Computed values

formula, space group, case, method, remark, result, experimental value
MgSi4C4O, P3m1, -, r²SCAN+rVV10, -, bulk modulus 210 GPa, -
(100) tetragonal NiRh₃Pt₂ surface, P4/mmm, -, r2SCAN, -, surface energy 2.42 J/m2, -
rhombohedral NiMnO₂, R3̄m, -, r²SCAN+U, -, density 6.06 g/cm³; energy above competing phases 11 meV/atom, -
orthorhombic MgSiSe₃, Cmc2₁, -, rev-vdW-DF2, -, density 4.01 g/cm³; energy above competing phases 34 meV/atom, -
tetragonal Cu₂CdAl₃PS₅, P4̄, -, r2SCAN, -, magnetic moment 0.00 μB/atom, -
LaNi3, Pmma, -, r²SCAN+rVV10, -, formation energy -0.21 eV/atom, LaNi3 (R-3m): formation enthalpy = -84.1 kJ/mol
monoclinic Ti₂VC₃, C2/m, -, r2SCAN, -, density 5.23 g/cm³; energy above competing phases 18 meV/atom; cohesive energy 6.98 eV/atom; states at Fermi level 0.36 per eV per atom, -
Sr5AgAs3, P63/mcm, -, HSE06, -, volume 30.2 Å³/atom, -
Zr3Ir3SiP2, Pnma, -, r2SCAN, -, magnetic moment 0.00 μB/atom, -
Pb2PtSn3O12, Cmmm, -, r²SCAN+rVV10, -, calculated band gap 0.28 eV, -
PbS3, P-421m, -, r²SCAN+rVV10, -, formation energy -0.25 eV/atom, -
V4Zn2C3, P-3m1, -, r2SCAN, -, magnetic moment 0.00 μB/atom, -
pyrochlore La2Ti2O7, Fd-3m, -, HSE06, -, formation energy -3.43 eV/atom, -
(210) cubic Ca₃Pt₄Ge₁₃ surface, Pm3̄n, -, r2SCAN, perhaps lowered by a distortion, surface energy 0.67 J/m2, -
Cs3Sc8Zr4O8N8, Cm, (001) surface, r²SCAN+rVV10, -, surface energy 0.35 J/m2, -
Rh2InAl, P4/mmm, (102) surface, r2SCAN, -, work function 4.78 eV, -
triclinic MgZn₃AlAsS₄, P1, -, r2SCAN, -, volume 20.9 Å³/atom, -
B6As, R-3m, -, r²SCAN+rVV10, -, formation energy -0.21 eV/atom, -
orthorhombic NaSr₅Mn₆O₁₈, Cmc2₁, "neutral missing O atom, O-rich", r2SCAN, -, formation energy 0.12 eV, -
(0001) hexagonal Zr₂Pb surface, P6₃/mmc, -, r2SCAN, -, surface energy 1.44 J/m2, -
monoclinic Mn₅Ge₄O₁₈, C2/m, -, "r²SCAN, with faces that a learned potential relaxed and DFT didn't", -, "formation energy of a 5 nm particle, from slabs that a learned potential relaxed and DFT didn't -1.785 eV per atom", -
W3MoSe8, P-6m2, -, HSE06+D3, -, calculated least direct gap 1.81 eV; calculated band gap with spin-orbit coupling 1.08 eV; density 9.36 g/cm³; energy above competing phases 2 meV/atom, -
Pb16HgZr15O48, P1, (110) surface, r2SCAN, -, surface energy 0.77 J/m2, -
triclinic BaAl₂HfO₆, P1̄, -, r2SCAN, -, formation energy -3.47 eV/atom, -
orthorhombic Cr₇Nb₅O₂₄, Cmm2, -, r2SCAN, -, density 5.27 g/cm³; energy above competing phases 16 meV/atom; cohesive energy 6.08 eV/atom; states at Fermi level 0.14 per eV per atom, -
orthorhombic MgIn₂SiN₄, Pmn2₁, -, HSE06, -, volume 12.9 Å³/atom, -
(101̄0) trigonal Ni₂Ga₂Si surface, P3m1, spin-paired calculation, r2SCAN, -, surface energy 1.34 J/m2, -
trigonal Zr₄Hg₂C₃, P3̄m1, -, r2SCAN, -, density 9.08 g/cm³; energy above competing phases -17 meV/atom; cohesive energy 5.97 eV/atom; states at Fermi level 0.19 per eV per atom, -
(010) orthorhombic LiNiSn surface, Pmmn, spin-paired calculation, r2SCAN, -, surface energy 0.73 J/m2, -
rhombohedral KZr₂TaON₃, R3m, -, PBEsol, -, shear modulus 99 GPa; Young's modulus 250 GPa, -
Ca7Ge2S6, R-3m, -, r²SCAN+rVV10, -, magnetic moment 0.00 μB/atom, -
AcAl3, Cmcm, -, r2SCAN, -, magnetic moment 0.00 μB/atom, -